Calculated properties

At the r2SCAN meta-GGA level, an H atom (neighbours Ga at 1.72 Å (which has 3 O), Ga at 1.72 Å (3 O), In at 2.43 Å (4 O); nearest O at 2.64 and 2.73 Å) at an O vacancy holding one H (charge +1; as H on metal; the missing O was bonded to 1 In and 2 Ga; nearest metals Ga at 1.8 Å, Ga at 1.8 Å, In at 2.2 Å, Zn at 3.4 Å and In at 3.4 Å) in amorphous InGaZnO4 with a low mass density of 5.53 g cm⁻³ (remark: such values missed their lab check, which had only other elements; a learned potential made the glass) shows a NQCC C_Q for ²H of 0.076 MHz and an EFG asymmetry parameter η of 0.34.
According to r2SCAN meta-GGA, a N interstitial defect (N_i) in 4H-CSi (4H polytype, charge -1, C1 symmetry, local vibrational mode: the highest of 2, an asymmetric C-N-Si stretch) has a fraction of the mode's kinetic energy localized on the defect's N atom of 0.65, a kinetic energy distribution (KED) fraction for one carbon atom 1.44 Å from the defect's nitrogen of 0.27, a kinetic energy distribution (KED) fraction for one silicon atom 1.64 Å from the defect's nitrogen of 0.06 and an angle of the mode eigenvector to the crystallographic c axis at the defect's nitrogen atom of 69 °.
According to rev-vdW-DF2, the band of the symmetric C-H stretch of CH3 bonded to Si (6 modes per cell) on amorphous SiO2 with 4.1 Si-CH3 per nm² (lateral cell size 1.5 nm²) (remark: such values missed their lab check in r2SCAN+rVV10; one small patch, and a learned potential made the glass) has a mean harmonic wavenumber weighted by IR intensity of 2958 cm^-1.
According to transition-state theory on rev-vdW-DF2//r2SCAN+rVV10, the reaction N-H* + HfCpCl3 → N-Hf(C5H5)Cl2* + HCl (HfCpCl3 = trichloro(cyclopentadienyl)hafnium) at a full inhibitor layer of acetylacetone (enol) (bound by Hacac + NH2* → C5H7O2* + NH3; 3.4 per nm²) on amorphous Si3N4 with 4.3 NH2 and 4.3 NH per nm² (1.16 nm² cell, gas at 10 Pa) (remark: not checked against measurements; from a constrained structure, not a true saddle; its edge-sharing tetrahedra may be unusually reactive; one patch of a glass that a learned potential made; the final products' energy is unknown; the slab has a lower form; with estimated vibrations) has a log₁₀ of the net reaction rate per surface site (s⁻¹) at 150 °C, side reactions ignored of -64.4, a log₁₀ of the net reaction rate per surface site (s⁻¹) at 250 °C, side reactions ignored of -52.8 and a log₁₀ of the net reaction rate per surface site (s⁻¹) at 350 °C, side reactions ignored of -44.9.
According to r2SCAN with half a core hole, an O atom (neighbours In at 2.13 Å (which has 6 O), In at 2.15 Å (6 O), In at 2.16 Å (6 O), Zn at 2.28 Å (3 O); 3.62 Å from the defect) at an O vacancy (charge 0; the missing O was bonded to 1 In and 3 Zn; nearest metals Zn at 1.7 Å, Zn at 1.9 Å, In at 2.2 Å, Zn at 2.4 Å and Zn at 3.1 Å) in amorphous In-Zn-O with In:Zn = 1:3 (1 eV broadening, energies calibrated against the measured ZnO peak) (remark: such values missed their lab check; a learned potential made the glass; it may ionize in a larger cell) has an O K-edge absorption onset at a cross section of 0.25 Mb of 531.22 eV, an intensity-weighted mean energy of the O K-edge absorption (528–548 eV) of 538.25 eV, an O K-edge XANES peak energy (peak 1 of 3) of 533.9 eV, an O K-edge NEXAFS peak energy (2nd peak out of 3) of 537.8 eV and an oxygen K-edge NEXAFS peak position (3rd peak out of 3) of 539.6 eV.
At the PBEsol on r2SCAN+rVV10 geometries level, Co(0001), with a full layer of H in fcc hollows shows a vacuum work function of 4.92 eV.
According to a collision-limit estimate on ωB97M(2)//PBE0-D3(BJ), the gas-phase reaction GeH2(NH2Me) → GeH2 + MeNH2 (remark: not checked against measurements) has a log10 of the upper limit to the high-pressure-limit rate constant (s⁻¹) at 200 °C of 5.0, a log10 of the upper limit to the high-pressure-limit rate constant (s⁻¹) at 300 °C of 7.1 and a log10 of the upper limit to the high-pressure-limit rate constant (s⁻¹) at 400 °C of 8.6.
At the ωB97M-V//ωB97X-D3(BJ) level, gaseous Pt(CO)3(PH3) (name: tricarbonyl(phosphine)platinum) (remark: not checked against measurements) shows a first vertical ionization energy of 8.42 eV, an adiabatic ionisation potential (AIP) of 7.68 eV, an adiabatic electron affinity (anion is a weakly bound complex of fragments) of 0.65 eV and a vertical detachment energy of the anion (weakly bound fragments) of 1.33 eV.
According to transition-state theory with Eckart tunneling on ωB97M-V//ωB97X-D3(BJ), the gas-phase reaction HfI4 + Si(NH2)(OSiH3)3 → Hf(NH2)I3 + SiI(OSiH3)3 (second reactant: a molecular model of an amino group on oxide; surface modeled: silicon oxynitride) (remark: not checked against measurements; the pair has a much lower bound form, so the molecule may stay on the site instead; another of the model's groups binds in the highest saddle, which may lie too low) has a log10(k_∞/cm³ molecule⁻¹ s⁻¹) at 100 °C of -20.4, a log10(k_∞/cm³ molecule⁻¹ s⁻¹) at 200 °C of -19.8, a log10(k_∞/cm³ molecule⁻¹ s⁻¹) at 300 °C of -19.4 and a log10(k_∞/cm³ molecule⁻¹ s⁻¹) at 400 °C of -19.1.
According to transition-state theory on RPBE//r2SCAN+rVV10, the reaction AsH3(g) → AsH2* + H* (dissociative adsorption) at the two atoms of one dimer (bare Si and bare Si) on bare Si0.5Ge0.5(001)-2×1 surface (2.46 nm² slab cell) (remark: r2SCAN+rVV10 missed its lab check on barriers; one random arrangement of the alloy) has a log10[k(800 °C)/s⁻¹], starting from the adsorbed state of 9.7 and a log10[k(1000 °C)/s⁻¹], starting from the adsorbed state of 10.2.
At the r2SCAN + Boltzmann transport with a constant mean free path level, orthorhombic GeLuPt in No. 62 (crystal structure from r2SCAN, cell edges b, a, c in order of increasing length) (remark: this method missed its lab check; so anisotropic that a polycrystal's value can lie far from the mean) shows an apparent carrier concentration from the magnitude of the mean Hall coefficient at 295 K of 2.84 ×10²² cm⁻³ and a Hall mobility per nm of mean free path at 295 K of 1.26 cm² V⁻¹ s⁻¹.
According to HSE06 hybrid DFT, the Sn–vacancy complex (Sn_Zn–Va_Zn) in zincite (OZn) (charge +1, spin 1/2, about C1 symmetry, nucleus: Zn with 4 O at 1.97 to 1.98 Å, 3.55 Å from the atom with the most spin) has a ⁶⁷Zn quadrupolar coupling constant C_Q of -1.81 MHz, an EFG asymmetry parameter η of 0.73, a Voronoi spin population of the atom of -0.001 electrons, an atomic p spin population ρ_p (PAW sphere) of -0.001 electrons and a d-projected spin magnetization within the atom's PAW sphere of 0.001 electrons.
According to r2SCAN meta-GGA, the F-decorated bcc Mo Σ3(110) twist GB (most favorable segregation site, 1 solute per 0.84 nm²) has a d_min(F-Mo) at the F solute of 2.08 Å, an atoms-in-molecules (AIM) charge of the F solute atom of -0.83 e and a Voronoi volume of the F solute of 10.8 Å³.
According to optB88-vdW//rev-vdW-DF2, the surface step CCN(ads) → C2(ads) + N(ads) on CsCl-structured RuSi(110) with mixed Ru/Si termination (remark: the same calculation in rev-vdW-DF2 missed its lab check; a much lower path may exist) has an E_TS − E_IS, with the adsorbed reactant as initial state of 2.09 eV.
According to transition-state theory on CCSD(T)//ωB97M-V, the gas-phase reaction MoOCl4 + NH3 → MoOCl3(NH2) + HCl (remark: not checked against measurements; the barrier from the reactants' complex may be much higher) has a log10 of the effective first-order rate constant in s⁻¹ for 100 Pa of coreactant at 200 °C of -4.6, a log10 of the effective first-order rate constant in s⁻¹ for 100 Pa of coreactant at 300 °C of -3.4 and a log10 of the effective first-order rate constant in s⁻¹ for 100 Pa of coreactant at 400 °C of -2.5.
At the HSE06+rVV10 on r2SCAN+rVV10 geometries level, one Pt atom on free-standing monolayer 1T-PtSe2 with one Se vacancy in the upper face (remark: not checked against measurements) shows an activation energy for passing through the sheet from above, starting from the landing site of 2.95 eV and a through-layer migration barrier for an atom landing on the lower face, relative to its landing site of 0.72 eV.
According to harmonic transition-state theory on r2SCAN+rVV10//rev-vdW-DF2, the reaction cyclo[C(CHCH3)CHCHCHCH]* → cyclo[C(CHCH2)CHCHCHCH]* + H* on Ru(10-11) (remark: the same calculation in rev-vdW-DF2 missed its lab check on barriers) has a log10 of the forward rate constant in s⁻¹ at 200 °C of 10.8, a log10 of the forward rate constant in s⁻¹ at 300 °C of 11.2, a log10 of the forward rate constant in s⁻¹ at 400 °C of 11.5, a 300 °C reverse rate constant per site at unit coverages, log10(k/s⁻¹) of 6.0 and a base-10 logarithm of the reactive sticking coefficient at 300 °C of 0.0.
At the rev-vdW-DF2//r2SCAN+rVV10 level, the reaction O-H* + HfI4 → O-HfI3* + HI at a full inhibitor layer of ethanol (bound by EtOH + OH* → C2H5O* + H2O; 5.9 per nm²) on amorphous HfO2 with 6.7 OH per nm² (1.19 nm² cell) (remark: not checked against measurements; one patch of a glass that a learned potential made) shows a ΔE_r for forming the adsorbed products from the non-interacting reactants of 0.53 eV.
According to r2SCAN meta-GGA, hydrogen interstitial defect in amorphous In-Ga-Zn oxide of metal composition In:Ga:Zn = 1:2:1 (averaged over O sites with 2 In + 1 Ga neighbours) (remark: a learned potential made the glass; not checked against measurements) has an energy relative to the mean O site, charge state +1 of -0.08 eV.
According to r2SCAN+rVV10, non-polar orthorhombic (Pbcn) HfO2 with Mo on 12.5% of the cation sites and compensating vacancies on 6.25% of the cation sites (stress-free, one quasi-random Hf26Mo4O64 cell) (remark: not checked against measurements) has a min(a_pc, b_pc, c_pc) of 4.870 Å, a pseudocubic lattice parameter b_pc, with a_pc ≤ b_pc ≤ c_pc of 5.183 Å and a pseudocubic long-axis length of 5.702 Å.
According to RPBE, the asymmetric 43.2° grain boundary (5 -8 4)/(-10 -2 1) (Σ35) in fcc Al (remark: not checked against measurements; a lower structure may exist; sensitive to the k-points) has a GB energy of 0.57 J/m².
According to rev-vdW-DF2//r2SCAN+rVV10, the etch step *Al + *Cl → AlCl(g) (the Al is an adatom, and takes Cl from the terrace) on RuAl(110) with 1.0 Cl per nm² on the terrace (lateral cell area of 1.00 nm²) (remark: not checked against measurements; its electronic state is in doubt; r2SCAN+rVV10's magnetism here may be an artefact) has a ΔE to the separated products of 2.76 eV, a surface reaction energy before product desorption of -0.23 eV and a product desorption energy of 2.99 eV.
At the r2SCAN-D4/SMD//B3LYP-D4 with no outer waters level, the aqueous conversion of [Zn(C2H7O7P2)(H2O)4]⁺ (octahedral, singlet, ligand bound by 2 phosphoryl O, protonated at alcohol O and phosphoryl O ×3) to [Zn(C2H7O7P2)(H2O)5]⁺ (octahedral, singlet, ligand bound by 1 phosphoryl O, protonated at alcohol O and phosphoryl O ×3) (balanced by liquid water; ligand, in any protonation state: 1-hydroxyethane-1,1-diphosphonate) (remark: not checked against measurements) shows a ΔG⦵ at 25 °C of 0.7 kJ/mol.
According to r2SCAN+rVV10, 3R-stacked bilayer WS2 (AbA BcB) (1 GPa out-of-plane compression, bottom-to-top site notation, anions capitalized) (remark: not checked against measurements) has an absolute Γ-point VBM position (referenced to the vacuum above) of -5.487 eV, a projected weight of the highest-energy valence band state on layer 1 from the bottom of 46 %, a projected weight of the highest-energy valence band state on layer 2 from the bottom of 54 %, a conduction band minimum at K relative to the top vacuum level of -4.067 eV, a contribution of layer 1 from the bottom to the conduction band minimum of 100 % and a contribution of layer 2 from the bottom to the conduction band minimum of 0.00 %.